| Compound | Space group | System | Theory | Remark | Result |
|---|---|---|---|---|---|
| atomistic model 2 of the all-amorphous SiO2-on-InGaZnO4 stack | - | O atom (bonded to 2 Si at 1.61 to 1.62 Å with an angle of 142°; 2.9 Å from the defect's centre; 2.4 Å into the amorphous SiO2 from the interface) at an O vacancy with added Cl (charge +1; 0.4 Å into the amorphous SiO2 from the interface) in a stack | PBEsol ΔSCF on HSE06 geometries | atoms' shifts narrowly missed their lab check; one small model of the interface; includes a wider rearrangement of the stack | O 1s chemical shift relative to the same atom in the absence of the defect -0.47 eV; initial-state contribution to the O 1s core-level shift relative to the same atom without the defect -0.91 eV; screening part of the defect-induced O 1s core-level shift (same atom, with vs. without the defect) 0.44 eV |
| interstitial O in the GeO2/Ge(001) interface region | - | d = 0.6 Å from interface 1 into a-GeO2, bonding: 2 Ge (q = 0), 2 Ge (q = -2) | TASK | one site in one model; one charge is only metastable; the defect moves or rebonds away from this site; the same calculation in HSE06 missed its lab check | thermodynamic transition level ε(0/-2) relative to the Ge valence band maximum 0.99 eV |
| free-standing (0001) film of 6 cation layers cut from hexagonal (P-3m1) La2O3 | - | bare (2×2) cell, 1 Lu_La per 53 Å², dopants in the cation layer beneath the outermost one, indexed on a 3.9 × 3.9 × 6.1 Å cell | one-shot HSE06 on r2SCAN+rVV10 orbitals and geometries | not checked against measurements; the k-mesh can miss a band edge; 4f levels left out | ionization potential (IP) at the face nearest the dopants 6.26 eV; IP (far surface) 6.21 eV; electron affinity (E_vac − EC), near-dopant face 0.92 eV; electron affinity (EA) at the face farther from the dopants 0.87 eV; calculated band-gap energy (counting any surface states) 5.34 eV |
| wurtzite gallium nitride | - | substitutional calcium impurity at the gallium site adjacent to a substitutional silicon impurity at the gallium site, charge 0, C1 symmetry, local vibrational mode: the 9th highest of 9, in a phonon gap | r2SCAN | - | fraction of the mode's kinetic energy localized on the defect's Si atom 0.42; fraction of the mode's kinetic energy on one N atom 1.80 Å from the defect Si atom 0.12; fraction of the mode's kinetic energy on one N atom 1.79 Å from the defect Si atom 0.06; fraction of the mode's kinetic energy on one N atom 1.78 Å from the defect Si atom 0.06; fraction of the mode's kinetic energy on one N atom 1.72 Å from the defect Si atom 0.03; angle between the c axis and the displacement of the defect Si atom 16 degrees |
| cubic copper | Fm-3m | Co_Cu-C_i pair, supercell size: 108 sites | RPBE on rescaled r2SCAN geometries | not checked against measurements; the functionals find different magnetic states; only an order of magnitude, with no vibrational entropy | log₁₀ Keq for the pairing reaction X + Y ⇌ XY at 100 °C (dilute limit, concentrations normalized per host atom) 12.7; log₁₀ Keq for the pairing reaction X + Y ⇌ XY at 400 °C (dilute limit, concentrations normalized per host atom) 7.4 |
| Ge | Fd-3m | interstitial H at the 90° Shockley partial, Burgers vector 1/6⟨112⟩, line along ⟨110⟩, glide plane (111), core structure: glide set, with the single-period reconstruction, one defect per 16.1 Å of line | r2SCAN | this method missed its lab check in Si; the clean core has a lower form, which was corrected for | segregation energy to the dislocation with EF at VBM + 0.02 eV, sign chosen so that positive means attraction 0.66 eV; segregation energy to the dislocation with EF at VBM + 0.25 eV, sign chosen so that positive means attraction 1.12 eV |
| diamond (carbon) | - | silicon–vacancy pair, charge 0, spin 1, about D3d symmetry, nucleus: C with 3 C at 1.52 to 1.54 Å and 1 Si at 1.99 Å, with the most spin, mean of 6 alike | HSE06 | - | principal ¹³C hyperfine coupling constant of smallest magnitude 26.7 MHz; intermediate-magnitude principal value of the ¹³C hyperfine tensor 26.8 MHz; A(¹³C) principal value (largest in magnitude) 63.5 MHz; core-polarization contribution to the ¹³C isotropic hyperfine coupling constant -13.8 MHz |
| the aqueous cleavage of the Si-O bond of Si(OH)3-OH by water (helped by HF) | - | 3 further explicit waters, etchant at 1 mol/L, associative path | LC-ωPBE-D3(BJ)/SMD//B3LYP-D4 | this method missed its lab check | complexation free energy at 25 °C (reactant complex minus separated reactants) 21.8 kJ/mol; Gibbs free energy of the first transition state (Si-O bond formation) relative to the separated reactants at 25 °C 68.8 kJ/mol; Gibbs free energy of the first intermediate (adduct) relative to the separated reactants at 25 °C 65.2 kJ/mol; ΔG of the second intermediate vs. separated reactants (adduct, 25 °C) 81.9 kJ/mol; Gibbs free energy change for forming the third intermediate (adduct) from the isolated reactants at 25 °C 65.0 kJ/mol; product-complex free energy at 25 °C, referenced to the free reactants 21.9 kJ/mol |
| (-111) facet of monoclinic HfO2 hydroxylated to 2.3 terminal and 2.3 bridging OH sites per nm² | - | band of the bend of OH bonded to two Hf (mixed with the Hf-O stretch of OH bonded to two Hf; the 4th highest in wavenumber of 4 such; one mode per cell) at the reacting site after the step (O)2HfCl2* + H2O → (O)2HfCl(OH)* + HCl (earlier: HfCl4 binds at O-H and loses Cl as HCl, then the grafted group loses Cl as HCl to another O-H), cell area 1.3 nm² | r2SCAN+rVV10 | such values missed their lab check in r2SCAN+rVV10; the product may have lower forms; less sure, as it couples to atoms that were held | wave number (harmonic) 624 1/cm |
| tetragonal magnesium fluoride | P42/mnm | rutile-type lattice, shear plane (010), shear direction [001], with relaxation of all other stresses | r2SCAN | - | E_strain at shear strain γ = 38.5% 242.2 meV per atom; E_strain at shear strain γ = 40.2% 260.6 meV per atom; E_strain at shear strain γ = 42% 278.8 meV per atom |
| gaseous MgMeCl | - | name: chloro(methyl)magnesium | G0W0@ωB97X-D3(BJ)//ωB97X-D3(BJ) | not checked against measurements | vertical ionization energy from occupied level 2 (counted from the HOMO, degenerate levels as one) 11.4 eV; vertical ionization energy from occupied level 3 (counted from the HOMO, degenerate levels as one) 12.5 eV; vertical ionization energy from occupied level 4 (counted from the HOMO, degenerate levels as one) 13.8 eV; vertical ionization energy from occupied level 5 (counted from the HOMO, degenerate levels as one) 21.6 eV; vertical ionization energy from occupied level 6 (counted from the HOMO, degenerate levels as one) 23.8 eV |
| luzonite Ga3AlAs4 | P-43m | substitutional selenium impurity at the arsenic site, ordered alloy, under the most favorable growth conditions for the defect, Δμ_Se = -1.45 eV and Δμ_As = -0.9 eV relative to the elemental phases | r2SCAN with HSE06 band edges + a hydrogenic model with r2SCAN's band mass | not checked against measurements | charge-state 0 formation energy (EF at the VB maximum) 1.24 eV |